Relaxed structures from a DFT study of these cases:
- Si on Ga's site with added H near the interface of Al2O3 on GaN(0001)
- Si on Ga's site near the interface of Al2O3 on GaN(0001)

They can include metastable forms and reference structures, such as a clean host or a free molecule. Learned potentials proposed many of the starting structures, and made any amorphous part.

A periodic cell (Al52Ga74H5N75O79Si), relaxed in HSE06:
286
Lattice="11.4785 0 0 -0.4415 11.47 0 -0.3313 -0.3754 23.6772" pbc="T T T"
N 0.796 10.095 0.029
N 8.743 2.46 0.119
N 2.531 4.005 0.078
N 10.954 4.791 0.131
N 7.87 5.504 0.056
N 6.541 0.178 0.236
N 0.339 1.695 0.193
N 4.753 6.269 0.175
N 1.691 7.06 0.244
N 6.974 8.556 0.16
N 3.909 9.368 0.19
N 10.049 7.835 0.284
N 9.155 10.887 0.285
Ga 5.161 1.488 0.68
Ga 2.163 2.197 0.704
Ga 7.359 3.745 0.683
Ga 2.547 10.631 0.741
Ga 10.477 3.013 0.774
Ga 4.315 4.474 0.756
Ga 1.229 5.241 0.796
Ga 9.584 6.016 0.818
Ga 6.559 6.754 0.781
Ga 3.484 7.575 0.82
Ga 0.347 8.358 0.808
Ga 5.678 9.831 0.825
Ga 10.966 11.344 0.789
Ga 8.302 0.733 0.853
Ga 8.698 9.08 0.898
N 5.184 1.447 2.671
N 2.116 2.204 2.675
N 10.503 2.977 2.724
N 7.402 3.742 2.685
N 4.31 4.497 2.718
N 1.23 5.258 2.736
N 6.533 6.794 2.741
N 0.37 8.336 2.733
N 2.539 10.623 2.708
N 10.952 11.385 2.729
N 8.29 0.697 2.778
N 9.629 6.042 2.779
N 3.433 7.563 2.757
N 8.754 9.084 2.829
N 5.667 9.857 2.757
Ga 5.643 3.223 3.338
Ga 6.51 0.19 3.368
Ga 3.431 0.933 3.353
Ga 0.356 1.703 3.356
Ga 8.727 2.49 3.373
Ga 2.554 3.978 3.36
Ga 10.945 4.751 3.388
Ga 7.852 5.515 3.371
Ga 4.761 6.282 3.372
Ga 1.661 7.043 3.367
Ga 10.117 7.823 3.436
Ga 6.976 8.571 3.412
Ga 3.883 9.361 3.359
Ga 0.783 10.111 3.372
Ga 9.181 10.892 3.399
N 6.516 0.19 5.315
N 3.405 0.907 5.311
N 0.347 1.685 5.315
N 8.735 2.475 5.327
N 5.643 3.232 5.299
N 2.536 3.987 5.32
N 10.934 4.735 5.34
N 7.88 5.551 5.323
N 4.737 6.311 5.324
N 1.562 7.047 5.316
N 3.913 9.364 5.29
N 0.696 10.047 5.314
N 9.17 10.892 5.344
N 10.294 7.875 5.423
N 7.023 8.585 5.354
Ga 5.172 1.442 5.947
Ga 4.312 4.512 5.929
Ga 5.662 9.868 5.948
Ga 11.367 -0.084 5.982
Ga 8.277 0.688 5.963
Ga 2.105 2.192 5.975
Ga 10.502 2.955 5.979
Ga 7.414 3.756 5.95
Ga 1.204 5.246 5.979
Ga 9.663 6.061 5.974
Ga 6.526 6.805 5.954
Ga 3.378 7.612 5.969
Ga 8.815 9.092 5.983
Ga 2.522 10.556 5.987
Si 0.569 8.385 6.059
H 1.98 8.801 6.633
N -0.078 -0.101 7.939
N 8.288 0.67 7.915
N 5.172 1.452 7.894
N 2.09 2.207 7.935
N 10.516 2.947 7.939
N 7.41 3.739 7.899
N 4.311 4.506 7.872
N 9.601 6.012 7.918
N 6.54 6.811 7.898
N 3.441 7.548 7.927
N 0.28 8.293 7.863
N 8.753 9.093 7.927
N 5.624 9.88 7.898
N 2.53 10.656 7.944
N 1.21 5.264 7.95
Ga 6.504 0.2 8.549
Ga 8.732 2.453 8.537
Ga 5.632 3.231 8.5
Ga 2.567 3.984 8.539
Ga 4.774 6.287 8.497
Ga 6.966 8.617 8.509
Ga 3.853 9.362 8.531
Ga 3.42 0.945 8.588
Ga 0.347 1.666 8.625
Ga 10.901 4.744 8.577
Ga 7.838 5.524 8.553
Ga 1.672 7.06 8.56
Ga 10.032 7.779 8.578
Ga 0.789 10.079 8.596
Ga 9.188 10.881 8.575
N 5.627 3.255 10.428
N 4.782 6.314 10.421
N 6.984 8.668 10.443
N 6.482 0.248 10.498
N 3.393 0.933 10.544
N 8.736 2.458 10.473
N 2.594 3.981 10.502
N 7.811 5.533 10.517
N 1.685 7.035 10.542
N 10.064 7.753 10.531
N 3.848 9.377 10.475
N 9.214 10.886 10.521
N 0.342 1.634 10.623
N 10.871 4.743 10.55
N 0.795 10.009 10.56
Ga 7.387 3.72 11.048
Ga 1.217 5.22 10.998
Ga 10.47 2.928 11.139
Ga 4.373 4.553 11.074
Ga 6.51 6.871 11.068
Ga 3.487 7.586 11.073
Ga 8.768 9.11 11.085
Ga 5.625 9.923 11.056
Ga 8.276 0.674 11.163
Ga 5.145 1.522 11.165
Ga 2.118 2.219 11.203
Ga 0.33 8.235 11.249
Ga 2.534 10.615 11.198
Ga 9.529 6.02 11.268
Ga -0.513 11.267 11.286
H 8.319 0.636 12.703
O 1.09 5.038 12.831
O 6.586 7.394 12.83
O 4.801 1.932 12.939
O 7.311 3.374 12.872
O 4.753 4.771 12.924
O 3.88 7.509 12.877
O 9.079 8.963 12.914
O 5.327 9.997 12.872
O 1.835 2.469 13.043
O 10.39 3.009 13.077
O 9.033 6.14 13.131
O -0.241 10.705 13.083
O 2.554 10.839 13.088
O 0.226 7.855 13.158
Al 5.597 3.303 13.745
Al 8.143 7.678 13.658
Al 0.504 3.596 13.785
Al 5.294 8.386 13.799
Al 8.718 2.906 13.883
Al 4.027 6.078 13.91
Al 0.834 6.381 13.938
Al 4.163 10.895 13.935
Al 10.571 9.207 14.062
Al 1.128 11.137 14.303
Al 2.831 2.401 14.531
O 8.651 1.334 14.746
O -0.292 5.238 14.826
O 2.428 6.201 14.756
O 6.97 8.624 14.847
Al 9.334 5.743 14.911
O 5.527 0.469 15.011
O 4.117 3.577 15.007
O 4.251 9.422 14.97
O 5.084 6.869 15.05
O 9.642 7.627 15.101
O 3.037 0.75 15.222
O 0.413 0.784 15.168
O 6.654 2.978 15.223
O 8.97 4.025 15.177
O 0.707 9.627 15.232
O 9.445 10.25 15.207
Al 10.141 0.505 15.363
O 1.344 3.146 15.356
Al 7.02 1.173 15.584
O 7.524 5.945 15.661
Al 7.968 9.639 15.932
Al 6.501 7.327 16.116
Al 7.462 4.223 16.288
Al 4.497 0.84 16.499
Al 2.42 6.488 16.507
O 7.261 11.094 16.546
Al 0.621 1.971 16.633
Al -0.164 5.063 16.629
Al 4.345 3.953 16.732
Al 4.067 9.156 16.658
O 10.325 1.446 16.833
O 2.582 8.216 16.84
O 0.748 6.489 16.897
Al 0.973 9.097 16.887
O 9.728 5.827 16.958
Al 9.615 7.61 17.02
O 7.969 8.279 17.077
O 6.149 1.431 17.199
O 3.818 2.363 17.298
O 5.325 8.053 17.346
O 5.922 4.514 17.372
O 3.232 5.213 17.414
O 10.765 8.899 17.437
O -0.013 3.554 17.509
O 3.974 10.751 17.458
O 8.508 3.82 17.771
Al 9.564 2.459 18.024
Al 7.151 0.36 18.067
O 1.495 1.391 18.117
O 1.548 9.854 18.473
O 8.497 1.182 18.75
Al 9.062 5.357 18.697
Al 3.314 2.328 18.99
O 9.696 7.218 19
Al 5.069 7.683 19.063
Al 10.27 9.306 19.119
Al 1.527 -0.02 19.204
Al 5.894 4.642 19.198
O 5.906 10.796 19.245
O -0.636 11.021 19.318
Al 0.309 3.469 19.384
O 2.136 3.677 19.358
O 10.708 4.96 19.447
Al 2.93 5.323 19.377
O 4.65 6.015 19.419
O 3.742 8.815 19.422
O 8.68 10.12 19.367
Al 4.087 10.653 19.355
O 10.558 2.2 19.504
O 1.673 6.645 19.462
O 3.391 0.605 19.598
Al 9.857 0.503 19.684
O 4.812 3.281 19.682
O 7.537 5.201 19.709
Al 1.938 8.449 19.65
Al -0.199 6.665 19.813
O 6.488 8.103 19.944
Al 7.108 9.692 19.873
O 0.11 8.501 20.081
O 1.581 -0.277 21.134
O 0.536 3.631 21.314
O 3.052 5.137 21.305
O 3.974 10.623 21.321
O 9.313 0.63 21.416
O 6.733 2.101 21.357
O 3.407 2.286 21.548
O 5.809 4.78 21.545
O 2.037 8.656 21.468
Al 5.243 2.951 21.568
O 8.963 3.86 21.593
O 10.776 6.317 21.554
O 7.238 9.758 21.641
Al 3.164 0.457 21.675
Al 7.604 5.131 21.658
O 8.016 6.921 21.728
O 10.025 9.263 21.742
O 4.828 7.646 21.752
Al 0.475 9.598 21.761
Al 8.345 2.138 21.911
Al 2.238 3.646 21.864
Al 10.607 4.523 21.924
Al 6.63 8.07 21.897
Al 4.481 5.899 21.991
Al 3.661 9.007 22.011
Al 9.624 7.526 22.138
Al 8.762 10.475 22.142
H 6.244 -0.225 22.894
H -0.012 1.305 22.851
H 1.365 6.705 22.903
N 3.096 0.515 23.652
N 5.263 2.87 23.661

A periodic cell (Al52Ga74H5N75O79Si), relaxed in HSE06:
286
Lattice="11.4785 0 0 -0.4415 11.47 0 -0.3313 -0.3754 23.6772" pbc="T T T"
N 7.867 5.5 0.042
N 0.792 10.1 0.028
N 8.741 2.462 0.118
N 2.522 4.007 0.07
N 10.955 4.79 0.128
N 6.96 8.564 0.15
N 6.536 0.175 0.241
N 0.328 1.689 0.193
N 4.747 6.271 0.164
N 1.682 7.067 0.239
N 3.9 9.368 0.187
N 10.036 7.834 0.28
N 9.153 10.892 0.285
Ga 5.156 1.488 0.677
Ga 2.154 2.192 0.687
Ga 7.353 3.743 0.677
Ga 4.312 4.471 0.739
Ga 2.542 10.627 0.746
Ga 10.475 3.016 0.778
Ga 1.227 5.249 0.798
Ga 9.58 6.008 0.808
Ga 6.559 6.755 0.76
Ga 3.477 7.575 0.815
Ga 0.336 8.365 0.796
Ga 5.663 9.83 0.831
Ga 10.964 11.34 0.8
Ga 8.297 0.736 0.854
Ga 8.683 9.086 0.883
N 2.107 2.187 2.649
N 5.179 1.447 2.667
N 10.506 2.983 2.73
N 7.395 3.737 2.679
N 4.309 4.491 2.691
N 1.237 5.279 2.741
N 6.545 6.794 2.712
N 0.339 8.349 2.721
N 2.532 10.61 2.722
N 8.285 0.699 2.78
N 9.629 6.028 2.769
N 3.425 7.559 2.752
N 8.729 9.093 2.814
N 5.643 9.854 2.768
N 10.954 11.371 2.75
Ga 3.426 0.931 3.34
Ga 5.633 3.226 3.345
Ga 2.552 3.962 3.333
Ga 4.774 6.273 3.334
Ga 6.5 0.189 3.37
Ga 0.355 1.7 3.356
Ga 8.727 2.496 3.375
Ga 10.965 4.757 3.409
Ga 7.848 5.508 3.359
Ga 1.646 7.075 3.367
Ga 10.075 7.817 3.379
Ga 6.956 8.569 3.401
Ga 3.867 9.34 3.391
Ga 0.786 10.099 3.393
Ga 9.172 10.893 3.396
N 6.507 0.18 5.317
N 3.406 0.887 5.3
N 0.339 1.663 5.314
N 8.744 2.484 5.329
N 5.628 3.24 5.302
N 2.528 3.905 5.253
N 7.894 5.538 5.312
N 4.819 6.305 5.256
N 1.479 7.231 5.308
N 6.994 8.595 5.344
N 3.859 9.304 5.337
N 9.173 10.891 5.342
N 11.002 4.762 5.359
N 10.181 7.871 5.383
N 0.725 9.986 5.389
Ga 5.172 1.455 5.943
Ga 7.398 3.752 5.947
Ga 4.253 4.55 5.935
Ga 6.548 6.8 5.937
Ga 11.365 -0.088 5.999
Ga 8.274 0.697 5.958
Ga 2.099 2.176 5.958
Ga 10.525 2.976 5.978
Ga 1.342 5.304 6.032
Ga 9.662 6.015 5.97
Ga 3.387 7.463 5.992
Si 0.32 8.345 5.953
Ga 8.747 9.116 5.979
Ga 5.624 9.857 5.955
Ga 2.554 10.579 5.977
H 2.904 5.832 6.571
N 0.339 8.321 7.753
N -0.082 -0.093 7.944
N 8.288 0.675 7.909
N 5.17 1.449 7.891
N 2.089 2.208 7.924
N 10.51 2.949 7.938
N 7.414 3.744 7.898
N 4.328 4.494 7.894
N 9.597 6.027 7.911
N 6.529 6.819 7.885
N 8.761 9.098 7.92
N 5.634 9.891 7.902
N 2.525 10.638 7.917
N 1.159 5.253 8.025
N 3.428 7.629 7.951
Ga 6.507 0.207 8.548
Ga 8.731 2.457 8.534
Ga 5.637 3.23 8.505
Ga 2.565 3.992 8.539
Ga 7.827 5.535 8.548
Ga 4.751 6.302 8.483
Ga 1.681 7.049 8.543
Ga 10.058 7.79 8.548
Ga 6.966 8.617 8.509
Ga 3.415 0.946 8.574
Ga 0.347 1.679 8.623
Ga 10.875 4.741 8.598
Ga 3.869 9.392 8.554
Ga 0.788 10.09 8.576
Ga 9.183 10.89 8.575
N 5.63 3.256 10.434
N 4.775 6.325 10.41
N 6.985 8.674 10.44
N 6.484 0.255 10.497
N 3.39 0.935 10.53
N 8.735 2.461 10.471
N 2.593 3.983 10.504
N 7.806 5.543 10.511
N 1.682 7.046 10.531
N 10.078 7.763 10.501
N 3.852 9.395 10.49
N 0.795 10.012 10.539
N 9.212 10.892 10.516
N 0.34 1.64 10.62
N 10.854 4.745 10.569
Ga 7.388 3.726 11.047
Ga 1.21 5.225 10.983
Ga 10.465 2.929 11.146
Ga 4.372 4.56 11.064
Ga 6.502 6.878 11.062
Ga 3.482 7.598 11.065
Ga 8.772 9.113 11.071
Ga 5.632 9.933 11.064
Ga 8.275 0.68 11.164
Ga 5.142 1.526 11.162
Ga 2.118 2.225 11.196
Ga 0.335 8.241 11.244
Ga 2.531 10.623 11.196
Ga 9.525 6.03 11.261
Ga -0.512 11.272 11.275
H 8.323 0.636 12.703
O 1.092 5.038 12.822
O 6.578 7.403 12.823
O 4.793 1.933 12.939
O 7.312 3.377 12.87
O 4.756 4.777 12.917
O 3.876 7.517 12.871
O 9.081 8.96 12.899
O 5.33 10.011 12.878
O 1.835 2.465 13.037
O 10.391 3.005 13.081
O 9.027 6.149 13.123
O 0.224 7.855 13.148
O -0.24 10.703 13.07
O 2.549 10.845 13.083
Al 8.136 7.685 13.649
Al 5.596 3.307 13.74
Al 0.509 3.596 13.778
Al 5.288 8.396 13.796
Al 8.717 2.911 13.882
Al 4.028 6.085 13.901
Al 0.835 6.381 13.927
Al 4.157 10.909 13.935
Al 10.569 9.206 14.054
Al 1.125 11.137 14.295
Al 2.836 2.4 14.52
O 8.65 1.339 14.745
O 2.427 6.204 14.748
O -0.293 5.244 14.818
O 6.967 8.632 14.841
Al 9.333 5.75 14.902
O 5.53 0.476 15.01
O 4.118 3.581 14.999
O 5.08 6.878 15.045
O 4.244 9.431 14.966
O 9.64 7.634 15.093
O 3.042 0.747 15.213
O 0.414 0.783 15.162
O 6.653 2.983 15.219
O 8.967 4.034 15.172
O 0.702 9.626 15.223
O 9.441 10.255 15.194
O 1.349 3.146 15.348
Al 10.141 0.51 15.358
Al 7.02 1.18 15.582
O 7.521 5.953 15.655
Al 7.966 9.646 15.925
Al 6.498 7.334 16.11
Al 7.46 4.23 16.282
Al 4.499 0.844 16.496
Al 2.419 6.493 16.498
O 7.262 11.1 16.543
Al 0.623 1.977 16.626
Al -0.165 5.072 16.622
Al 4.342 3.958 16.724
Al 4.065 9.163 16.653
O 10.327 1.453 16.826
O 2.582 8.22 16.834
O 0.746 6.501 16.888
Al 0.969 9.094 16.879
O 9.726 5.833 16.951
Al 9.611 7.615 17.013
O 7.967 8.286 17.07
O 6.15 1.437 17.198
O 3.816 2.366 17.291
O 5.323 8.059 17.341
O 5.919 4.52 17.367
O 3.229 5.218 17.407
O 10.761 8.904 17.43
O -0.01 3.563 17.5
O 3.974 10.756 17.455
O 8.507 3.825 17.764
Al 9.562 2.463 18.017
Al 7.15 0.365 18.064
O 1.497 1.396 18.111
O 1.543 9.855 18.465
O 8.497 1.186 18.745
Al 9.059 5.362 18.69
Al 3.306 2.329 18.98
O 9.691 7.222 18.994
Al 5.065 7.687 19.057
Al 10.268 9.313 19.11
Al 1.527 -0.017 19.196
Al 5.89 4.644 19.193
O 5.905 10.801 19.243
O -0.637 11.027 19.31
Al 0.306 3.476 19.376
O 2.133 3.681 19.351
O 10.705 4.966 19.438
Al 2.925 5.327 19.369
O 4.646 6.019 19.414
O 3.737 8.819 19.416
O 8.679 10.125 19.364
Al 4.087 10.657 19.351
O 10.558 2.205 19.496
O 1.668 6.649 19.456
O 3.388 0.606 19.593
Al 1.934 8.453 19.645
Al 9.857 0.51 19.679
O 4.808 3.282 19.676
O 7.534 5.204 19.703
Al -0.205 6.67 19.808
O 6.483 8.11 19.94
Al 7.108 9.698 19.869
O 0.104 8.506 20.076
O 1.577 -0.276 21.129
O 6.735 2.106 21.349
O 0.532 3.636 21.305
O 3.046 5.14 21.297
O 3.972 10.625 21.317
O 9.316 0.636 21.413
O 3.401 2.287 21.544
O 5.804 4.782 21.535
O 10.769 6.32 21.549
O 2.031 8.659 21.464
Al 5.24 2.951 21.56
O 8.963 3.862 21.587
Al 7.6 5.133 21.649
O 7.238 9.764 21.637
Al 3.16 0.458 21.671
O 8.007 6.925 21.722
O 4.821 7.65 21.744
O 10.023 9.266 21.743
Al 0.471 9.602 21.756
Al 8.345 2.142 21.908
Al 2.232 3.648 21.856
Al 10.605 4.524 21.92
Al 6.622 8.077 21.888
Al 4.475 5.902 21.98
Al 3.655 9.011 22.007
Al 9.616 7.528 22.132
Al 8.761 10.482 22.141
H 6.241 -0.233 22.899
H -0.039 1.29 22.852
H 1.356 6.71 22.899
N 3.092 0.51 23.649
N 5.26 2.867 23.648
